a single Pd adatom at a B step (with a triangular microfacet) of Zn(0001) by r2SCAN+rVV10 (remark: the adatom is metastable, as it's lower once it enters or rearranges the surface) → distance to the closest Zn atom at the foot of the step 2.46 Å, net Bader charge at the bottom of the step -0.51 e, absolute Hirshfeld spin moment at the foot of the step 0.00 Bohr magnetons